Calculated properties

| crystal | case | theory | remark | spin-up areal resistance [fΩ m²] | spin-down areal resistance [fΩ m²] |
|---|---|---|---|---|---|
| Mn at the Σ11 (113)[1-10] STGB of Cu (fcc) | substituting for Cu, 4.72 solute atoms per nm² | r²SCAN + Landauer transport | this method missed its lab check on pure metals' clean boundaries; what a magnetic solute adds depends strongly on the functional; may not be converged | 0.151 | 0.772 |